{"compound": "otherwise clean InAs(110)", "system": "reaction AsH2C(CH3)3(g) + CH3* → AsHC(CH3)3* + CH4(g) (exchange with a surface group; the molecule's H atom bonds to the surface group's C atom, and the rest of the molecule stays on the surface) at a surface In atom, a neighbouring As bears H, 1.57 nm² cell", "method": "r²SCAN+rVV10", "remark": "not checked against measurements", "precursor-state adsorption energy before reaction (negative = bound) [eV]": -1.01, "overall reaction energy, from separated reactants to separated products [eV]": -1.15, "energy change from separated reactants to products still adsorbed on the surface [eV]": -1.38, "product desorption energy [eV]": 0.23}
{"compound": "Sn atom dissolved interstitially in amorphous InGaZnO4", "system": "q = +4 e, averaged over the simulation cells", "method": "DFT (r2SCAN)", "remark": "not checked against measurements; a learned potential made the glass; a lower path may be missing", "migration barrier over 10 Å from the lowest-energy site [eV]": 3.24}
{"compound": "4H-SiC(11-20) with an overlayer of SiO2", "system": "O atom (bonded to 1 C at 1.48 Å and 1 Si at 1.70 Å with an angle of 119°; 2.6 Å from the defect's centre; 0.9 Å into the amorphous SiO2 from the interface) at an O vacancy (charge 0; 3.1 Å into the amorphous SiO2 from the interface) in a stack", "method": "r²SCAN ΔSCF on HSE06 geometries", "remark": "atoms' shifts narrowly missed their lab check; one small model of the interface", "O 1s core-level shift relative to the same atom in the defect-free structure [eV]": -0.21}
{"compound": "monoclinic ZrO2", "space_group": "P21/c", "system": "Mg on Zr's site next to a vacancy of O, charge -1, spin 1/2, on the O site with 3 Zr at a mean 2.09 Å, about C1 symmetry, nucleus: Zr with 6 O at 2.05 to 2.26 Å, 3.43 Å from the atom with the most spin", "method": "PBEsol on HSE06 geometries", "remark": "hardly checked against measurements for such a metal; the orbital term is left out, and may be large; the isotropic part lacks core polarization", "b(⁹¹Zr) (axial hf coupling, A∥ = a + 2b) [MHz]": -11.9}
{"compound": "molybdenum silicide Mo3Si", "space_group": "Pm-3n", "system": "vacancy-mediated migration of Au, at a Mo lattice site with a paired Mo vacancy, rich limits bounded by the pure elements or by spontaneously forming vacancies, no competing compounds included", "method": "RPBE on r²SCAN geometries", "remark": "the same calculation in r2SCAN missed its lab check; an upper bound; diffusion in real samples may be far faster", "activation energy of diffusion with equilibrium vacancies, Mo-rich [eV]": 3.45, "activation energy of diffusion with equilibrium vacancies, Si-rich [eV]": 3.04}
{"compound": "the reaction Si2H6* → 2 SiH3* on Ni/Si-terminated NiSi(111) precovered with 1.3 iPr-amd per nm²", "system": "1.54 nm² cell, iPr-amd: N,N'-diisopropylacetamidinate", "method": "harmonic transition-state theory on rev-vdW-DF2", "remark": "this method missed its lab check on clean surfaces' barriers; an adsorbed state may be short-lived", "log₁₀ of the forward rate constant kf (s⁻¹) at 200 °C": 5.4, "log₁₀ of the forward rate constant kf (s⁻¹) at 300 °C": 6.3, "log₁₀ of the forward rate constant kf (s⁻¹) at 400 °C": 6.9}
{"compound": "clean β-Si3N4(0001) slab", "system": "C atom (bonded to H and 2 C, and to Si of the surface) of intact adsorbed Ru(EtCp)2, adsorption density 0.67 nm⁻²", "method": "r²SCAN ΔSCF on r²SCAN+rVV10 geometries", "remark": "its lab check passed, but had no case like this; the surface is metastable, as it has a lower form; partly dissociated, with a bond stretched by over 18%", "C 1s core ionization energy (relative to the vacuum level of the surface with no adsorbate, calibrated using one experimental peak) [eV]": 289.53}
{"compound": "NbAl3", "space_group": "I4/mmm", "system": "Ag migration by the vacancy mechanism, on Al's site, paired with a vacancy of Al", "method": "PBEsol on r²SCAN geometries", "remark": "the same calculation in r2SCAN missed its lab check", "extrinsic diffusion activation energy (fixed vacancy concentration) [eV]": 1.64}
{"compound": "monoclinic Ga2O3", "system": "Si–Ti complex (Si_Ga–Ti_Ga), charge +1, at a 4-fold site of Ga and a 6-fold site of Ga, Cs symmetry, local vibrational mode: the 3rd highest of 4", "method": "DFT (r2SCAN)", "remark": "its lab check passed, but had no case like this", "harm. freq. [cm⁻¹]": 859, "harmonic vibrational frequency with silicon-30 substituted for the defect's silicon-28 atom [cm⁻¹]": 851}
{"compound": "CH3C(CH)O(ads) → CH3CCH(ads) + O(ads) on CoSi2(110) with mixed Co/Si termination", "method": "optB88-vdW//rev-vdW-DF2", "remark": "not checked against measurements", "energy of reaction with all species adsorbed separately [eV]": -1.11}
{"compound": "polar o-HfO2 with 6.25% of the cations replaced by Lu and 1.56% of the O sites left vacant as compensation", "system": "film orientation (111), -2% biaxial strain, single quasi-random Hf30Lu2O63 supercell, lowest unconstrained path located for switching 32 formula units", "method": "HSE06 on r²SCAN+rVV10 geometries", "remark": "not checked against measurements", "polarization switching barrier [meV per formula unit]": 29.5}
{"compound": "bare anatase-phase TiO2 (101) substrate", "system": "Si atom (in ClH2Si; bonded to 2 H and Cl, and to O of the surface) of reacted SiH2Cl2 (split into ClH2Si (on O and Ti) and Cl (on Ti)), adsorption density 0.86 nm⁻²", "method": "PBEsol ΔSCF on r²SCAN+rVV10 geometries", "remark": "not checked against measurements; other products may be lower", "EB(Si 2p3/2) − EB(Si 2p3/2, Si bonded to 2 H and 2 Cl in SiH2Cl2 gas) [eV]": -1.66}
{"compound": "gas-phase proton-transfer reaction SnCl4 + HBr → SnBrCl3 + HCl", "method": "transition-state theory with Eckart tunneling on ωB97M-V//ωB97X-D3(BJ)", "remark": "this method missed its lab check on rates", "base-10 logarithm of the limiting high-pressure rate constant k∞ in cm³ molecule⁻¹ s⁻¹ at 100 °C": -23.5, "base-10 logarithm of the limiting high-pressure rate constant k∞ in cm³ molecule⁻¹ s⁻¹ at 200 °C": -21.2, "base-10 logarithm of the limiting high-pressure rate constant k∞ in cm³ molecule⁻¹ s⁻¹ at 300 °C": -19.7, "base-10 logarithm of the limiting high-pressure rate constant k∞ in cm³ molecule⁻¹ s⁻¹ at 400 °C": -18.6}
{"compound": "Pt atom dissolved interstitially in amorphous Si2N2O", "system": "for q = 0, averaged over cells with only the lowest-energy site of each counted", "method": "HSE06 on r²SCAN geometries", "remark": "not checked against measurements; a learned potential made the glass; the guest binds to a flaw of the glass in some cells", "solution energy relative to an isolated Pt atom [eV]": -3.55}
{"compound": "α-cristobalite SiO2(101) with 4.9 single silanols per nm²", "system": "etch step (*O)SiF3 + HCl(g) + NH3(g) → *OH + NH3(g) + SiClF3(g) (HCl breaking the last Si-O back bond, with NH3 as the proton's relay; once the site has reacted with 2 HF), 1.63 nm² cell", "method": "HSE06-D3(BJ)//r²SCAN+rVV10 with a CCSD(T) cluster correction", "remark": "r2SCAN+rVV10 missed its lab check on barriers; a higher saddle may lie on the way; the saddle covers only a later part of the step; the saddle covers only part of the step", "backward barrier from a reaction intermediate [eV]": 0.50}
{"compound": "C diffusion along the coincidence interface of Mo(110) with Ru(0001)", "system": "matched at 15:16 surface cells, rotated by 24.7°, Ru strained by 3% and 0.9%", "method": "RPBE", "remark": "the same calculation in r2SCAN missed its lab check; an idealized interface", "Em of interstitial C along [-111] [eV]": 1.60, "Em of interstitial C along [1-12] [eV]": 1.60}
{"compound": "intermetallic Al3Sc", "space_group": "Pm-3m", "system": "L12 structure, P = 8 GPa held constant, (111)[11-2] shear, other stresses relaxed, stress and strain zeroed at the hydrostatic state", "method": "DFT (r2SCAN)", "Cauchy shear stress τ under 1.4% shear deformation [GPa]": 1.39, "Cauchy shear stress τ under 3.5% shear deformation [GPa]": 3.33, "Cauchy shear stress τ under 7% shear deformation [GPa]": 6.04, "Cauchy shear stress τ under 10.5% shear deformation [GPa]": 7.85, "Cauchy shear stress τ under 14% shear deformation [GPa]": 8.63, "Cauchy shear stress τ under 17.5% shear deformation [GPa]": 8.93}
{"compound": "4H-SiC", "system": "vanadium replacing Si adjacent to a C-site vacancy, on the hexagonal site of C and the quasi-cubic site of Si, magnetic moment 1 μB at charge +2 and 2 μB at charge +1, metastable configuration at charge +1", "method": "DD-r²SCAN", "remark": "such values missed their lab check", "classical (Franck-Condon) emission energy for radiative electron capture at charge +2 [eV]": 2.62, "E_abs for electron photoemission to the conduction band from q = +1 (vertical) [eV]": 3.39, "classical (Franck-Condon) emission energy for radiative hole capture at charge +1 [eV]": 0.11, "Franck-Condon photoionization energy for hole release from charge +2 [eV]": 0.88}
{"compound": "o-HfO2", "space_group": "Pca21", "system": "N–Zr complex (N_O–Zr_Hf), charge 0, spin 1/2, on the O site with 3 Hf at a mean 2.10 Å, about C1 symmetry, nucleus: N with 2 Hf at 2.10 to 2.18 Å and 1 Zr at 2.19 Å, part of the defect and with the most spin", "method": "r²SCAN on HSE06 geometries", "remark": "the electron may be partly the host's own; in a test radical the isotropic part was over 25% off the all-electron value", "a_iso(¹⁴N) [MHz]": 42.8, "¹⁴N anisotropic hyperfine constant b (A∥ = a + 2b) [MHz]": 37.0}
{"compound": "amorphous In-Zn oxide (In:Zn = 1:5)", "system": "O atom (bonded to 4 Zn; 3.19 Å from the defect) at an O vacancy (charge +2; the missing O was bonded to 4 Zn; nearest metals Zn at 2.2 Å, Zn at 2.2 Å, Zn at 2.3 Å, Zn at 2.6 Å and In at 2.9 Å)", "method": "DFT (r2SCAN)", "remark": "such values missed their lab check; a learned potential made the glass", "C_Q(¹⁷O) [MHz]": 4.64, "ηQ": 0.32}
{"compound": "Br-terminated Si(100)-(2×1) (one Br per dimer atom)", "system": "one impact of a neutral 50 eV Ar atom, incident along the surface normal, on a trajectory passing 0.93 Å from the Br atom 2.1 Å above the top and 0.70 Å from the Si atom at the top, substrate at 0 K, at the moment of maximum force on the projectile", "method": "RPBE on r²SCAN geometries", "remark": "not checked against measurements; one trajectory, not a mean", "potential energy change ΔE_pot from the resting slab and far-off projectile [eV]": 22.67}
{"compound": "exchange reaction ScBr3(g) + SiH2Cl2(g) → ScHBr2(g) + SiHBrCl2(g)", "method": "ωB97M-V//ωB97X-D3(BJ)", "remark": "not checked against measurements", "298 K reaction enthalpy [kJ/mol]": 126.9, "Gibbs free energy of reaction at 100 °C and 1 bar [kJ/mol]": 119.0, "Gibbs free energy of reaction at 200 °C and 1 bar [kJ/mol]": 116.1, "Gibbs free energy of reaction at 300 °C and 1 bar [kJ/mol]": 113.0, "Gibbs free energy of reaction at 400 °C and 1 bar [kJ/mol]": 109.7}
{"compound": "gas-phase reaction MoH2Cp2 + Si(OH)(CH3)(OSiH3)2 → MoH(OSi(CH3)(OSiH3)2)Cp2 + H2", "system": "second reactant: a molecular model of a silanol beside a methyl; surface modeled: a low-k organosilicate", "method": "PBE0-D3(BJ)//ωB97X-D3(BJ)", "remark": "not checked against measurements", "H(TS) − H(separated reactants) at 298 K on the singlet (S = 0) surface [kJ/mol]": 164.1}
{"compound": "reaction of WCl6(g) with 3 H2O(g) to give W(s), 3/2 O2(g) and 6 HCl(g)", "method": "RPBE//rev-vdW-DF2", "remark": "this method missed its lab check, putting depositions too far uphill", "ΔEel for the reaction [eV]": 7.83, "Gibbs free energy of reaction at 200 °C and 1 bar partial pressure of each gas [eV]": 4.95, "Gibbs free energy of reaction at 300 °C and 1 bar partial pressure of each gas [eV]": 4.47, "Gibbs free energy of reaction at 400 °C and 1 bar partial pressure of each gas [eV]": 3.99}
{"compound": "Tl-doped 4H-SiC (P6₃mc, 3.0×10²¹ cm⁻³, 6.25% of C sites substituted)", "system": "periodically repeated neutral dopants, h site coordinated by 4 Si, r2SCAN lattice constants of the pristine host, site symmetry 3m, no SOC", "method": "DFT (r2SCAN)", "remark": "not checked against measurements; the structure may be peculiar to so small a cell; another form is close in energy, and other methods may prefer it", "calculated Tl p gap-level centroid, E − E_VBM [eV]": 2.03, "calculated lower bound of the Tl p defect band in the gap, referenced to the VB edge [eV]": 1.39, "calculated top of the Tl p level in the gap, above the valence band edge [eV]": 2.68, "occupancy f of the Tl-p gap level [%]": 80, "projected weight on Tl of the Tl p-orbital gap state [%]": 32}
{"compound": "amorphous gallium zinc oxide with an atomic Ga:Zn ratio of 5:1", "system": "Ga atom (bonded to 4 O; 3.24 Å from the defect) at interstitial H (charge -1; as a hydroxyl; nearest metals Ga at 2.3 Å, Ga at 2.6 Å, Ga at 2.7 Å, Zn at 3.0 Å and Ga at 3.2 Å)", "method": "HSE06 on r²SCAN geometries", "remark": "such values missed their lab check; a learned potential made the glass; metals trap two of the electrons; includes a lasting rearrangement of the glass", "⁷¹Ga QCC (C_Q) [MHz]": 21.0}
{"compound": "oxygen interstitial close to the amorphous HfO2/amorphous In2O3 interface", "system": "at a depth of 1.0 Å in amorphous In2O3 from interface 1, first shell of 1 Hf + 2 In for defect charge +2 and 2 Hf + 2 In for -2", "method": "TASK", "remark": "one site in one model; a metastable level in HSE06; the glass itself may hold the carrier; the defect moves or rebonds away from this site; not converged with the cell's size; its depth differs with its charge; the same calculation in HSE06 missed its lab check", "defect level (0/-1) above EV of a-In2O3 [eV]": 1.07, "defect level (-1/-2) above EV of a-In2O3 [eV]": 0.52}
{"compound": "P63mc phase of ZnO incorporating 1.2×10²¹ Ge atoms per cm³ in place of 2.78% of its Zn atoms", "system": "neutral dopants in a periodic supercell, lattice constants fixed at the undoped r2SCAN values, 3m site symmetry, without SOC", "method": "HSE06 on r²SCAN geometries", "remark": "not checked against measurements; another form is close in energy, and other methods may prefer it", "number of conduction electrons per impurity atom": 2}
{"compound": "intermetallic AuAl2", "space_group": "Fm-3m", "system": "fluorite structure, (111)[11-2] shear, other stress components relaxed", "method": "DFT (r2SCAN)", "Al–Al distance for the most elongated Al–Al neighbor pair under 17.5% shear strain [Å]": 3.278}
{"compound": "Si-N cleavage reaction in the SiN_x wet etch by aqueous H3PO4 (model cluster Si(OH)3-NH2)", "system": "no additional explicit waters, 1 M etchant, associative pathway", "method": "ωB97M-V/C-PCM//B3LYP-D4", "remark": "this method missed its lab check; ωB97M-V's Si-N barriers are far below those from measured etch rates", "effective activation Gibbs energy at 25 °C (maximum rise above the lowest preceding minimum, reactants included) [kJ/mol]": 14.7, "common logarithm of the transition-state theory (TST) rate per bond per second in 1 molar etchant at 25 °C": 10.2}
{"compound": "OH⁻-mediated Si–Ge bond scission in the SiGe model cluster SiH2(GeH3)-GeH3 in water", "system": "1 explicit waters beyond the reactants, c(etchant) = 1 mol/L, associative", "method": "r²SCAN-D4/SMD//B3LYP-D4", "remark": "this method missed its lab check; the change with temperature is unreliable; with so few waters the barrier may be far off; ωB97M-V's barriers for Ge and SiGe are far above those from measured etch rates", "common logarithm of the transition-state theory (TST) rate per bond per second in 1 molar etchant at 80 °C": 6.1}
{"compound": "zircon-type ZrSiO4", "system": "F–La complex (F_O–La_Zr), charge +1, spin 1/2, about C1 symmetry, nucleus: La with 7 O at 2.25 to 2.46 Å and 1 F at 2.41 Å, part of the defect, 4.87 Å from the atom with the most spin", "method": "DD-PBE0 on HSE06 geometries", "remark": "the defect's images may have set the spin's place", "net spin within the atom's Voronoi cell [electrons]": 0.003}